## diamond cubic Si (space group Fd-3m), C on Si's site next to Sb on Si's site, charge 0, spin 1/2, about C3v symmetry, nucleus: Si with 4 Si at 2.35 to 2.37 Å, 5.63 Å from the atom with the most spin, mean of 3 alike
r²SCAN on HSE06 geometries results
remark: the isotropic part lacks core polarization
²⁹Si Fermi contact term: -22.1 MHz
anisotropic part b of the silicon-29 hyperfine interaction (where A∥ = a + 2b): -0.88 MHz

## 4H-SiC (space group P63mc), carbon self-interstitial adjacent to a hydrogen interstitial, 4H polytype, charge 0, spin 1/2, about Cs symmetry, nucleus: Si with 4 C at 1.81 to 1.89 Å, 2.59 Å from the atom with the most spin, mean of 2 alike
r²SCAN on HSE06 geometries results
remark: the isotropic part lacks core polarization
²⁹Si Fermi contact term: -90.0 MHz
anisotropic part b of the silicon-29 hyperfine interaction (where A∥ = a + 2b): -6.95 MHz

## β-Si3N4 (space group P63/m), silicon-on-nitrogen antisite defect adjacent to the nitrogen vacancy, charge -3, spin 1/2, on the N site with 3 Si at a mean 1.74 Å and the N site with 3 Si at a mean 1.74 Å, about C1 symmetry, nucleus: Si with 3 Si at 2.18 to 2.20 Å, part of the defect, 3.39 Å from the atom with the most spin
HSE06 results
remark: the isotropic part lacks core polarization
²⁹Si Fermi contact term: 21.6 MHz
anisotropic part b of the silicon-29 hyperfine interaction (where A∥ = a + 2b): 2.57 MHz

## α-quartz SiO2, chromium atom occupying a silicon lattice site, charge 0, spin 1, about C2 symmetry, nucleus: Si with 4 O at 1.61 to 1.62 Å, 3.13 Å from the atom with the most spin, mean of 2 alike, the lower in isotropic coupling's size of 2 such
PBEsol on HSE06 geometries results
remark: the isotropic part lacks core polarization
²⁹Si Fermi contact term: -6.76 MHz
anisotropic part b of the silicon-29 hyperfine interaction (where A∥ = a + 2b): -0.85 MHz